DFT results

Within SCAN+rVV10, a neutral molybdenum-on-tantalum antisite defect in TaMo2Se2Te4 [No. 156] (36-atom cell, μ_i = μ_i(pure element)) (remark: doubtful: it includes the strain energy of another functional's geometry) is found to have a formation energy E_f of 0.57 eV.
Sr3FeSn2O9 [No. 164] was studied in r2SCAN+rVV10 (remark: doubtful: it includes the strain energy of another functional's geometry), where its formation energy from the elements equals -2.44 eV atom⁻¹.
A neutral Ni-on-Al antisite (13-fold site) in NiAl4 [I4/mmm] (45-atom cell, Al-rich) was studied in OFR2 (remark: doubtful: it includes the strain energy of another functional's geometry), where its formation energy E_f equals 0.96 eV.
Within HSE12s+SOC, BaCaZnP2(1 0 0) surface [No. 36] (slab thickness = 8.3 Å) is found to have an ionisation energy of 3.74 eV.